{"compound": "Nb3AsP2", "space_group": "#43", "method": "PET-MAD-S 1.6 (machine-learned potential)", "V/N [Å3/atom]": 17}
{"compound": "VPt2Ga intermetallic", "space_group": "#225", "method": "GGA-PBEsol", "lowest zone-center optical phonon frequency (negative if imaginary) [cm-1]": 49.85}
{"compound": "Cs2VI3F", "space_group": "#71", "system": "+2% strain applied along the [010] axis", "method": "PET-OMat-S (machine-learned potential)", "V/N [Å3/atom]": 39}
{"compound": "strontium magnesium cobalt oxide Sr3MgCo2O6", "space_group": "#5", "method": "rev-vdW-DF2", "remark": "not the ground state", "net spin moment [μB per atom]": 0.5}